DFT results

HSE06+D3 run on (SF3)(BF4) (space group I-42m) finished: E_f = -2.29 eV per atom [lab value: (SF3)(BF4) (phase not stated): formation enthalpy -2025 kJ/mol (298 K)]
r2SCAN meta-GGA run on V₂ReMn (space group #225) finished: E_f = -0.31 eV per atom
r2SCAN meta-GGA run on Ru2TiGe (space group P63/mmc) finished: E_f = -0.33 eV per atom
r2SCAN meta-GGA run on Na₄RuSi (space group #129) finished: E_f = -0.16 eV per atom
r2SCAN+U run on WO₃ (tungsten(VI) oxide) (space group #168) finished: E_f = -2.19 eV per atom [lab value: WO3 (P21/c): formation enthalpy -196.3 kcal/mol]
r2SCAN meta-GGA run on YSnI (space group P4/nmm) finished: E_f = -1.03 eV per atom
HSE06 hybrid DFT run on HgCd3GeTe6 (space group Cc) finished: E_f = -0.35 eV per atom
r2SCAN+rVV10 run on Cs₃AsTe₃ (space group #160) finished: E_f = -0.91 eV per atom
r2SCAN meta-GGA run on BaHfGeO5 (space group C2/c) finished: E_f = -2.98 eV per atom
r2SCAN meta-GGA run on Rb3Ca2Mo2O8(AsO4) (space group C2/c) finished: E_f = -2.40 eV per atom
r2SCAN+U run on VO₂F (vanadium dioxyfluoride) (space group #36) finished: E_f = -2.42 eV per atom
HSE06 hybrid DFT run on baddeleyite titania finished: E_f = -3.14 eV per atom [lab value: TiO2 (tetragonal): formation enthalpy -945.4 kJ/mol (298 K)]
r2SCAN meta-GGA run on Cs₃In₂GaSb₁₂ (space group #5) finished: E_f = -0.31 eV per atom
r2SCAN meta-GGA run on Y₅Cu₂Bi (space group #140) finished: E_f = -0.41 eV per atom
r2SCAN+rVV10 run on Pb₆CdTe₇ (space group #148) finished: E_f = -0.47 eV per atom
r2SCAN+rVV10 run on KYCd₂Te₄ (space group #164) finished: E_f = -1.06 eV per atom
r2SCAN meta-GGA run on Mn₃As (space group #82) finished: E_f = -0.23 eV per atom
r2SCAN+U run on Mn7Ti2O18 (space group C2/m) finished: E_f = -2.15 eV per atom
r2SCAN meta-GGA run on NdCrSe₃ (space group #62) finished: E_f = -1.53 eV per atom
PBE0 run on Ba7Ca2Si12O15(CN2)6N8 (space group P1) finished: E_f = -1.78 eV per atom
r2SCAN meta-GGA run on NiGe₂ (nickel digermanide) (space group #225) finished: E_f = -0.12 eV per atom
r2SCAN meta-GGA run on Cu₄AlSi (space group #11) finished: E_f = -0.12 eV per atom
HSE06 hybrid DFT run on Mg₃Ga₃N₅ (space group #10) finished: E_f = -0.62 eV per atom
r2SCAN+rVV10 run on Pt₃S₄ (space group #69) finished: E_f = -0.17 eV per atom
r2SCAN meta-GGA run on MgHf₃B₈ (space group #191) finished: E_f = -0.84 eV per atom
r2SCAN meta-GGA run on Li63Al8N8 (space group P3m1) finished: E_f = -0.32 eV per atom
r2SCAN meta-GGA run on BiAuS₂ (space group #15) finished: E_f = -0.25 eV per atom
r2SCAN meta-GGA run on TaWPS (space group #25) finished: E_f = -0.59 eV per atom
HSE06+D3 run on BaTe₂ (barium ditelluride) (space group #194) finished: E_f = -1.12 eV per atom
HSE06 hybrid DFT run on CuBe6AlSe8 (space group F-43m) finished: E_f = -0.85 eV per atom
r2SCAN meta-GGA run on CsZnGaTe₃ (space group #15) finished: E_f = -0.80 eV per atom
r2SCAN meta-GGA run on BeAl₉BO₁₆ (space group #160) finished: E_f = -3.15 eV per atom